β-PtAl | r²SCAN | average volume per atom 14.4 A^3/atom
Li2NiP2 (space group Immm) | r²SCAN | average volume per atom 14.0 A^3/atom